First-principles data

CaF2 (Fm-3m, cubic), H_i defect, total magnetization (μB): 0 for q = +1, 1 for q = 0 / HISS (remark: one charge is never the lowest (negative U); one vibration describes it poorly; such values missed their lab check) / Huang Rhys factor (charge +1, from the geometry of charge 0): 91 / effective phonon energy (charge +1, along the +1/0 configuration coordinate): 73 meV / effective phonon energy (charge 0, along the +1/0 configuration coordinate): 42 meV
Si(100)-(2×1), with one F on each dimer atom, surface Si atom (bonded to 3 Si, and to N of the adsorbate; 2.7 Å below the adsorbate-free surface's top heavy atom; one of 2 alike) beside reacted NF3 (split into N (on Si) and 3 × F (on Si)), coverage 0.85 per nm² / PBEsol ΔSCF on r²SCAN+rVV10 geometries (remark: other products may be lower) / core-level Si 2p3/2 binding energy (from the vacuum level of the adsorbate-free surface, calibrated to one measured line): 106.45 eV / core-level Si 2p3/2 binding-energy shift (relative to the substrate's own line): 0.82 eV
Ti (P63/mmc, hexagonal), P hopping between interstitial positions, rate-limiting saddle for diffusion confined to the (001) plane, P bonded to 6 Ti, with host Ti atoms pushed off their ideal sites / r2SCAN meta-GGA / shortest P-Ti distance: 2.29 Å / distance of P from the nearest ideal Ti site (a vacated one): 1.43 Å / length of P's hop: 1.64 Å
LaAlO3 with an amorphous structure, reaction La-O + H2 → La-H + H-O of one molecule with one La-O bond, at one 2.4 Å bond chosen for a low-lying TS, where the attacked La has 7 O neighbors and the leaving O has 1 Al and 2 La, at 102° and 125° to the bond / r²SCAN+rVV10 (remark: a learned potential made the glass; rough, as the saddle's unstable mode wasn't resolved) / zero-point correction to the transition-state energy (relative to the free gas and the empty glass): 0.14 eV
the gas-phase dissociation LaEt3⁻ → LaEt2 + C2H5⁻ / ωB97M-V//ωB97X-D3(BJ) (remark: not checked against measurements) / dissociation energy at 0 K: 3.13 eV
gas-phase reaction Hf(CH3)2Cp2 + cyclo[OSiH2OSiH2OSiH2OSiH2] → Hf(OSiH2OSiH2OSiH2OSiH2(cyclo[CHCHCHCHCH]))(CH3)2Cp, second reactant: a molecular model of a siloxane ring of four Si; surface modeled: silica / ωB97X-D3(BJ) / reaction entropy at 298 K and 1 bar: -162.7 J/(mol K) / zero-point contribution to the reaction enthalpy: -4.6 kJ/mol
monoclinic ZrO2 (P21/c, monoclinic), Ni_Zr defect, total magnetization (μB): 2 for q = -2, 1 for q = -3 / DD-r²SCAN / mass-weighted displacement ΔQ between the charge states (-2/-3): 7.64 amu^½ Å / largest displacement of an atom between the charge states (-2/-3): 0.92 Å
ZrN (Fm-3m, cubic), vacancy-assisted La migration, on the Zr sublattice, in a pair with one Zr vacancy / optB86b-vdW on r²SCAN geometries (remark: not checked against measurements) / solute-vacancy binding energy (positive if they attract): 0.04 eV
Mo(CH3O)F5 + CH3OH → Mo(CH3O)2F4 + HF (gas-phase protonolysis) / CCSD(T)//ωB97X-D3(BJ) (remark: the same calculation in ωB97M-V missed its lab check on transition metals' reaction enthalpies) / reaction enthalpy at 298 K: -37.7 kJ/mol
Mo((CH3)3CN)2(HN(CH3)2)(NH) adsorbed on Mo/N-terminated β-Mo2N(001) / rev-vdW-DF2 / work function change on adsorption (one adsorbate per 1.62 nm²): -1.16 eV
elementary step *CH3OH → *CH2OH + *H on Ir(111) in the presence of 1.9 adsorbed MeCp per nm², slab area 1.61 × 10⁻¹⁴ cm² per cell / optB88-vdW//rev-vdW-DF2 (remark: the same calculation in rev-vdW-DF2 missed its lab check on clean surfaces' barriers) / activation barrier from the adsorbed reactant: 0.88 eV / reverse activation barrier from the separately adsorbed products: 0.92 eV
reaction Mo(C6H6)2* → Mo(cyclo[CCHCHCHCHCH])(C6H6)* + H* on Si-terminated tetragonal MoSi2(112) precovered with 4.8 I per nm², slab area 1.65 × 10⁻¹⁴ cm² per cell / harmonic transition-state theory on optB88-vdW//rev-vdW-DF2 (remark: the same calculation in rev-vdW-DF2 missed its lab check on clean surfaces' barriers; includes a transfer of charge that depends on the cell, and is probably overstated; the surface itself rearranges; the layer rearranges into a higher form than its reference, and a lower one may exist; only an estimate, as no saddle converged; may be too fast, as any rise to the separated fragments isn't counted) / log10 of the forward rate constant in s⁻¹ (200 °C): -2.0 / log10 of the forward rate constant in s⁻¹ (300 °C): 0.4 / log10 of the forward rate constant in s⁻¹ (400 °C): 2.1
La atom dissolved interstitially in amorphous Ta40W35Si25, inserted into the largest voids, then relaxed, average over sites / r2SCAN meta-GGA (remark: a learned potential made the glass) / Bader charge of La (at the easiest hop's saddle): 0.73 e / Bader volume of La (at the easiest hop's saddle): 19.4 Å³ / magnetic moment of La (at the easiest hop's saddle): 0 μB / distance from La to its nearest atom (at the easiest hop's saddle): 2.62 Å
cyclo-[C(CHCH3)CHCHCHCH] on Al-terminated NiAl(100) / RPBE//rev-vdW-DF2 (remark: the same calculation in rev-vdW-DF2 missed its lab check) / adsorption energy (negative if bound): -1.95 eV / formation energy (against CH4(g) and H2(g)): 7.08 eV
luzonite-type Ga3AlAs4, Cd_Al defect, ordered alloy / HSE06 hybrid DFT (remark: not checked against measurements) / highest stable charge: 0.00 e / lowest stable charge: -1 e
gaseous AlF2(NH2), name: amidodifluoroaluminium / binary-encounter-Bethe (BEB) theory on G0W0 levels//ωB97X-D3(BJ) (remark: not checked against measurements) / total electron-impact ionization cross section at 100 eV: 7.22 Å² / total electron-impact ionization cross section at 200 eV: 6.24 Å² / total electron-impact ionization cross section at 500 eV: 3.93 Å² / total electron-impact ionization cross section at 1000 eV: 2.45 Å²
V_N–F pair near the Al2SiO5/GaN(0001) heterointerface, 1.5 Å deep in GaN, interface 1, Ga-face (0001) GaN/Al2SiO5 / r2SCAN meta-GGA (remark: one site in one model; shallow levels aren't counted; its depth differs with its charge) / stable charge with the Fermi level at the VBM of GaN: 2 e / stable charge with the Fermi level at the CBM of GaN: 0.00 e
wurtzite ZnO (P63mc, hexagonal), Pt_Zn defect, charge -1, spin 1/2, about Cs symmetry, nucleus: Zn with 4 O at 1.98 to 1.99 Å, 2.85 Å from the atom with the most spin, mean of 2 alike / DD-PBE0 on HSE06 geometries (remark: the isotropic part lacks core polarization) / isotropic ⁶⁷Zn hyperfine coupling a: -6.00 MHz / axial ⁶⁷Zn hyperfine coupling b (A∥ = a + 2b): 1.13 MHz
aqueous [Cu(C5H10NO2S)(H2O)2] complex, distorted tetrahedral, singlet, ligand bound by 1 amine N and 1 thioether S; ligand, in any protonation state: L-methioninate / B3LYP-D4/C-PCM with no outer waters / bond length from Cu to the ligand's amine N: 2.086 Å / bond length from Cu to the ligand's thioether S: 2.266 Å / shortest bond length from Cu to water: 2.143 Å / longest bond length from Cu to water: 2.266 Å
solution equilibrium [Ti(H2O)6]^3+ + C2H4O7P2^4- <=> [Ti(C2H5O7P2)(OH)(H2O)3]^- + 2 H2O (water as solvent), ligand, in any protonation state: 1-hydroxyethane-1,1-diphosphonate / LC-ωPBE-D3(BJ)/SMD//B3LYP-D4 with no outer waters (remark: the same calculation in ωB97M-V/SMD missed its lab check; the method's mean absolute error on like measurements is 10.4 log units) / log10 of the binding constant at 25 °C: 51.7
the reaction Ni(cyclo[C(CHCH3)CHCHCHCH])* → Ni* + cyclo[C(CHCH3)CHCHCHCH]* on Al-terminated Ni2Al3(10-11) / harmonic transition-state theory on optB88-vdW//rev-vdW-DF2 (remark: the same calculation in rev-vdW-DF2 missed its lab check on barriers; the surface itself rearranges) / log10 of the forward rate constant in s⁻¹ (200 °C): -0.5 / log10 of the forward rate constant in s⁻¹ (300 °C): 1.8 / log10 of the forward rate constant in s⁻¹ (400 °C): 3.5
amorphous In-Ga-Zn oxide (In:Ga:Zn = 1:4:1), In atom (bonded to 5 O; to 6 O without the defect; 2.72 Å from the defect) at an O vacancy holding one H (charge +1; as H on metal; the missing O was bonded to 1 In, 1 Ga and 1 Zn; nearest metals Ga at 2.1 Å, Zn at 2.1 Å, In at 2.7 Å, Ga at 2.7 Å and Zn at 3.1 Å) / r2SCAN meta-GGA (remark: not checked against measurements; a learned potential made the glass; without the cell's charged background, about 0.2 eV higher per unit of positive charge; with the core hole its sign may differ) / initial-state In 1s binding-energy shift (relative to its element's mean in the defect-free film): 0.56 eV / initial-state In 1s binding-energy shift (relative to the same atom without the defect): 0.27 eV
reaction Cu(P(CH3)3)(Cp)* → Cu(P(CH3)3)* + (Cp)* on Al-terminated θ-CuAl2(001) precovered with 3.3 (Cp) per nm², slab area 1.83 × 10⁻¹⁴ cm² per cell / harmonic transition-state theory on r²SCAN+rVV10//rev-vdW-DF2 (remark: the same calculation in rev-vdW-DF2 missed its lab check on clean surfaces' barriers; the barrier may be far too high, as the path may not begin at the reactant's lowest pose; the surface itself rearranges; the layer rearranges into a higher form than its reference, and a lower one may exist; the search may have missed a lower arrangement of the layer; any barrier to entering the layer is left out; may be too fast, as any rise to the separated fragments isn't counted) / log10 of the reaction probability per collision from the gas (300 °C, if the layer doesn't block it): -3.5
bare MgO(100), ordered monolayer of the amine C12H27N (R-NH2 → RNH2*, R = dodecyl), 3.79 molecules per nm², 1 per cell / optB88-vdW on rev-vdW-DF2 geometries (remark: not checked against measurements) / reaction energy per molecule (from the uncoated surface and the gas, negative if favourable): -2.04 eV
Al impurity replacing Hf at the 180° DW on (010) in the polar o-phase (Pca2_1) of Hf0.5Zr0.5O2, tetragonal-preserving, in-register wall, planar cation ordering alternating along c, -2% biaxial strain normal to the polar direction, q=-1, defect at (0, 0, 0) in non-polar parent coordinates, wall area per defect 53 Å² / r²SCAN on r²SCAN+rVV10 geometries (remark: not checked against measurements; uncorrected for its images' field, which can attract the wall) / size of its energy difference between the two domains: 0.019 eV
interstitial H near SiO2 on the (0001)/(000-1) faces of 4H-SiC, model 3, SiO2/4H-SiC(0001) Si-face interface 1, 3.1 Å into the amorphous SiO2, neighbours 1 O at q = +1 and 1 Si at q = -1 / HSE06 hybrid DFT (remark: one site in one model; its rebonding leaves an atom further out short of a bond; the defect moves or rebonds away from this site; its depth differs with its charge; this method missed its lab check) / effective correlation energy U (charge 0): -0.34 eV
Bi at the fcc Au Σ5 (310)[001] symmetric tilt GB, solute on the Au site 1.4 Å away from the interface plane, boundary area of 0.54 nm² per solute atom / r2SCAN meta-GGA (remark: this method missed its lab check) / segregation energy from a substitutional site in bulk Au (negative if bound): -0.91 eV
surface decomposition of SiCl2I* to SiClI* + Cl* on the Si termination of Mo5Si3(110) / harmonic transition-state theory on rev-vdW-DF2 (remark: this method missed its lab check on barriers; further bonds break past the saddle) / log10 of the forward rate constant in s⁻¹ (200 °C): 11.3 / log10 of the forward rate constant in s⁻¹ (300 °C): 11.6 / log10 of the forward rate constant in s⁻¹ (400 °C): 11.8 / log10 of the backward rate constant in s⁻¹ (300 °C, per site at unit coverages): 4.1
amorphous InGaZnO4 of low density (4.75 g/cm³), O atom (neighbours Zn at 1.82 Å (which has 3 O), In at 2.10 Å (5 O), In at 2.23 Å (5 O); 3.91 Å from the defect) at an O vacancy (charge 0; the missing O was bonded to 3 In and 1 Ga; nearest metals In at 2.0 Å, Ga at 2.0 Å, In at 2.2 Å, In at 2.5 Å and Zn at 3.5 Å), 1 eV broadening, energy scale calibrated to ZnO's measured peak / r²SCAN with half a core hole (remark: not checked against measurements; a learned potential made the glass) / peak cross-section of the O K-edge absorption (1st of 5 peaks): 0.83 Mb / peak cross-section of the O K-edge absorption (2nd of 5 peaks): 0.81 Mb / peak cross-section of the O K-edge absorption (3rd of 5 peaks): 0.77 Mb / peak cross-section of the O K-edge absorption (4th of 5 peaks): 0.51 Mb / peak cross-section of the O K-edge absorption (5th of 5 peaks): 0.55 Mb
HfZrO4 (Pc), interstitial H next to interstitial H, polar orthorhombic phase, Hf and Zr in alternate (001) planes, charge -2, C1 symmetry / r2SCAN meta-GGA / bond length H-Zr (the shortest at the defect, 96-site cell, one k-point): 1.905 Å / bond length H-Zr (the 2nd shortest at the defect, 96-site cell, one k-point): 1.947 Å / net spin moment: 0 μB
cubic diamond (C), (O_C + Sn_C) complex, most stable configuration of each charge state / HSE06 hybrid DFT / transition level above the valence band top at a hydrostatic volume change of -1.5% (+1/0): 1.517 eV / transition level above the valence band top at a hydrostatic volume change of +1.5% (+1/0): 1.543 eV / transition level above the valence band top at -2% biaxial strain in the (001) plane in the most favourable orientation (+1/0): 1.077 eV / transition level above the valence band top at +2% biaxial strain in the (001) plane in the most favourable orientation (+1/0): 1.175 eV / transition level above the valence band top at -1% strain under uniaxial stress along [110] in the most favourable orientation (+1/0): 1.352 eV / transition level above the valence band top at +1% strain under uniaxial stress along [110] in the most favourable orientation (+1/0): 1.443 eV
Ta2AlC (P63/mmc, hexagonal), Na_Ta defect / optB86b-vdW on r²SCAN geometries (remark: not checked against measurements) / solution energy (against bulk Na and bulk Ta): 3.02 eV